Simulation summary

TaAl2 (space group Fm-3m, cubic), in the unit cell of MoAl2 by r²SCAN -> density of states within about 0.2 eV of the Fermi level 0.905 states/eV per atom, mean Fermi velocity 4.090 10⁵ m/s
Cd2ZnN2 (space group I4/mmm, tetragonal) by LDA -> density of states within about 0.2 eV of the Fermi level 0.097 states/eV per atom
ordered TiSe0.5S0.5 (space group Pmm2, orthorhombic), +2.4% equibiaxial strain in (010) by GGA-PBE (remark: doubtful) -> density of states within about 0.2 eV of the Fermi level 0.233 states/eV per atom
AgCuCo (space group I4mm, tetragonal), under 3 GPa by GGA-PBEsol -> density of states within about 0.2 eV of the Fermi level 0.997 states/eV per atom, mean Fermi velocity 3.057 10⁵ m/s, spin polarisation near the Fermi level -70.10 %, largest spin moment on one atom 1.607 μB
ordered Cd0.5Zn0.5O (space group P4mm, tetragonal), in the unit cell of CdSnO2 by LDA -> density of states within about 0.2 eV of the Fermi level 0.184 states/eV per atom, mean Fermi velocity 4.404 10⁵ m/s
face-centered cubic Ru by GGA-PBEsol -> density of states within about 0.2 eV of the Fermi level 1.023 states/eV per atom, mean Fermi velocity 7.127 10⁵ m/s
AgGa (space group Cmmm, orthorhombic) by r²SCAN -> density of states within about 0.2 eV of the Fermi level 0.241 states/eV per atom, mean Fermi velocity 12.47 10⁵ m/s
TaHfCN (space group P3m1, trigonal), in the unit cell of TaNbCN by SCAN -> density of states within about 0.2 eV of the Fermi level 0.575 states/eV per atom, mean Fermi velocity 3.497 10⁵ m/s
Ca3VCAs2 (space group P-6m2, hexagonal) by PW91 -> density of states within about 0.2 eV of the Fermi level 0.587 states/eV per atom, spin polarisation near the Fermi level 22.05 %, largest spin moment on one atom 1.908 μB
Ba3Al2Si2 (space group Immm, orthorhombic) by MS2 -> density of states within about 0.2 eV of the Fermi level 0.419 states/eV per atom
Fe3NiB2 (space group Fmm2, orthorhombic), +1% equibiaxial strain in (001) by GGA-PBEsol -> density of states within about 0.2 eV of the Fermi level 0.726 states/eV per atom, spin polarisation near the Fermi level -17.84 %, largest spin moment on one atom 1.922 μB
Fe3NiAs4 (space group Pm, monoclinic) by GGA-PBE (remark: doubtful) -> density of states within about 0.2 eV of the Fermi level 0.495 states/eV per atom
L12 TiPt3, +0.5% equibiaxial strain in (110) by GGA-PBE (remark: doubtful: the k-mesh, or the interpolation on it, may be too coarse) -> density of states within about 0.2 eV of the Fermi level 0.332 states/eV per atom
PtNiGe2 (space group P21/m, monoclinic), +1% equibiaxial strain in (001) by SCAN -> density of states within about 0.2 eV of the Fermi level 0.328 states/eV per atom
W2Nb3 (space group Fmmm, orthorhombic), +2% equibiaxial strain in (001) by GGA-PBEsol -> density of states within about 0.2 eV of the Fermi level 0.769 states/eV per atom, energy relative to the unstrained cell 11.45 meV/atom, mean in-plane stress, positive in tension 5.558 GPa
bcc Au by AM05 (remark: doubtful) -> density of states within about 0.2 eV of the Fermi level 0.279 states/eV per atom
PdCo3 (space group P4/mmm, tetragonal) by GGA-PBEsol -> density of states within about 0.2 eV of the Fermi level 1.116 states/eV per atom, mean Fermi velocity 3.091 10⁵ m/s, spin polarisation near the Fermi level -71.06 %, largest spin moment on one atom 1.843 μB, Drude plasma energy (mean over directions) 6.636 eV, Drude plasma energy (in the basal plane) 6.899 eV
TiAu2 (space group I4/mmm, tetragonal), -0.8% equibiaxial strain in (001) by GGA-PBEsol -> density of states within about 0.2 eV of the Fermi level 0.608 states/eV per atom, mean Fermi velocity 2.142 10⁵ m/s, spin polarisation near the Fermi level 30.61 %, largest spin moment on one atom 0.242 μB, energy relative to the unstrained cell 1.953 meV/atom, mean in-plane stress, positive in tension -2.203 GPa
Hf2MoNb2N5 (space group I4mm, tetragonal), in the unit cell of Hf2ZrNb2N5 by r²SCAN -> density of states within about 0.2 eV of the Fermi level 0.398 states/eV per atom
AlB2-type YB2 by GGA-PBEsol -> density of states within about 0.2 eV of the Fermi level 0.329 states/eV per atom, mean Fermi velocity 6.031 10⁵ m/s
Zr2AgNi (space group P4/mmm) by WC -> density of states within about 0.2 eV of the Fermi level 1.126 states/eV per atom, mean Fermi velocity 3.830 10⁵ m/s
TaMoS2Te2 (space group P3m1, trigonal), under 1 GPa by rev-vdW-DF2 -> density of states within about 0.2 eV of the Fermi level 0.601 states/eV per atom
NaC12, atomically thin sheet by GGA-PBE (remark: doubtful) -> density of states within about 0.2 eV of the Fermi level 0.094 states/eV per atom
zincblende Sn0.5Ge0.5 by GGA-PBE (remark: doubtful) -> density of states within about 0.2 eV of the Fermi level 0.056 states/eV per atom
CaF2-type CoSi2, +1.6% equibiaxial strain in (110) by GGA-PBE -> density of states within about 0.2 eV of the Fermi level 0.344 states/eV per atom, mean Fermi velocity 7.368 10⁵ m/s
Li2RhGa (space group F-43m), on the lattice of Li2AuGa by GGA-PBE -> density of states within about 0.2 eV of the Fermi level 0.383 states/eV per atom, mean Fermi velocity 6.913 10⁵ m/s, Drude plasma energy (mean over directions) 5.789 eV, resistivity times mean free path, ρλ (mean over directions) 10.85 10⁻¹⁶ Ω m²
CsCl-type ZrRu by WC -> density of states within about 0.2 eV of the Fermi level 0.305 states/eV per atom
Nb2Cr2CN (space group P4mm, tetragonal), -1.5% [100] uniaxial strain by r²SCAN -> density of states within about 0.2 eV of the Fermi level 0.388 states/eV per atom, energy relative to the unstrained cell 3.624 meV/atom, uniaxial stress, positive in tension -7.023 GPa
Ta2NbCN2 (space group P-6m2, hexagonal) by GGA-PBE -> density of states within about 0.2 eV of the Fermi level 0.395 states/eV per atom
Si5C (space group I-4m2, tetragonal), +1% [001] uniaxial strain by GGA-PBEsol -> density of states within about 0.2 eV of the Fermi level 0.072 states/eV per atom
CoNiGe2 (space group Pmn21, orthorhombic) by r²SCAN -> density of states within about 0.2 eV of the Fermi level 0.344 states/eV per atom
15R-SiC by GGA-PBEsol -> density of states within about 0.2 eV of the Fermi level 0.127 states/eV per atom